Crystal & Symmetry & Theory & Remark & Result & measured \\
\hline
rhombohedral titanium tantalum carbide (Ti3Ta5C4) & R3m & r2SCAN & with spin-orbit coupling & decomposition energy ΔE_d (compound minus competing phases) 31 meV/atom & - \\
cubic SnTe(110)/cubic InSb(110) stack & - & r²SCAN+rVV10 with HSE06 band edges & - & valence-band offset (SnTe minus InSb) 0.156 eV & - \\
P63/mmc Zn(0001) on F-43m ZnSe(110) & - & r²SCAN+rVV10 with HSE06 band edges & this method failed a lab check: a barrier's change between two metals on one substrate & E_c − E_F at the interface 0.927 eV; E_F − E_v at the interface 1.41 eV & Zn on ZnSe: Schottky barrier for electrons = 0.85 eV ((001) face, laterally homogeneous contact) \\
monoclinic In2Ge2O7 & - & r2SCAN & - & formation enthalpy -1.84 eV atom⁻¹ & - \\